{"compound": "CdZrO₃ (perovskite)", "system": "sp. gr. R3c, zero applied stress, pseudo-cubic basis with c ≥ b ≥ a", "method": "PBEsol", "remark": "not checked against measurements", "mean polar displacement of Zr along a [Å]": 0.104, "mean polar displacement of Zr along b [Å]": 0.104, "mean polar displacement of Zr along c [Å]": 0.104, "ionic polarization from formal charges [μC/cm²]": 45.2}
{"compound": "perovskite-phase BaZrO₃ with Ca occupying 4 of the Ba sites in 8 formula units", "system": "one quasi-random supercell, stress: none, space group: Pm, pseudocubic axes: a ≤ b ≤ c", "method": "LDA", "remark": "not checked against measurements; the perovskite cell's tilts and polarity may come from its cation order; includes local shifts around the defects", "mean polar displacement of Zr along a [Å]": 0.038, "mean polar displacement of Zr along b [Å]": 0.019, "mean polar displacement of Zr along c [Å]": 0.000}
{"compound": "Ruddlesden-Popper phase Sr₃Zr₂O₇", "system": "Cmc2_1, fully optimized at zero pressure, axes referred to the Ruddlesden-Popper aristotype, a ≤ b", "method": "r2SCAN+rVV10", "remark": "not checked against measurements", "mean polar displacement of Zr along a [Å]": 0.015, "mean polar displacement of Zr along b [Å]": 0.015, "mean polar displacement of Zr along c [Å]": 0.000, "ionic polarization from formal charges [μC/cm²]": 5.4}
{"compound": "perovskite-phase SrZrO₃ with Ba occupying 4 of the Sr sites in 8 formula units", "system": "a single unstressed quasirandom supercell of Pmm2 symmetry, pseudocubic cell edges a ≤ b ≤ c", "method": "LDA", "remark": "not checked against measurements; its symmetry isn't settled; includes local shifts around the defects", "mean polar displacement of Zr along a [Å]": 0.000, "mean polar displacement of Zr along b [Å]": 0.000, "mean polar displacement of Zr along c [Å]": 0.000, "ionic polarization from formal charges [μC/cm²]": 0.1}
{"compound": "Ruddlesden-Popper Ca3Zr2O7", "system": "(001) film at 0% biaxial strain, space group Cmc21, the ideal Ruddlesden-Popper cell's axes a ≤ b", "method": "LDA", "remark": "not checked against measurements", "mean polar displacement of Zr along a [Å]": 0.042, "mean polar displacement of Zr along b [Å]": 0.042, "mean polar displacement of Zr along c [Å]": 0.000, "ionic polarization from formal charges [μC/cm²]": 14.9}